Calculated properties

Task: estimate the PET-OMat-S (machine-learned potential) result for ScMg4Ca (No. 187).
Answer: shear modulus (VRH average) 18.09 GPa, Young's modulus (Voigt–Reuss–Hill average) 46.36 GPa, c11 64.26 GPa, c12 24.42 GPa, c13 20.44 GPa and c33 59.53 GPa

Task: estimate the r2SCAN result for CdLi2SiS4 (No. 82) (uniaxially strained by -3% along [001], zero transverse strain).
Answer: strain-induced change in total energy 3.883 meV atom⁻¹ and longitudinal stress in uniaxial tension (+) or compression (−) -1.835 GPa

Task: estimate the HSE06 result for cubic aluminum monophosphide.
Answer: calculated minimum vertical band gap 4.209 eV
As measured, it has a smallest direct gap of 3.6 eV (cubic, 4.2 K, at Γ point).

Q: What does GFN1-xTB (tight binding) give for Co3PtSi4 (No. 146)?
A: The frequency of the lowest Γ-point optical mode (negative values denote imaginary frequencies) is 92.52 1/cm.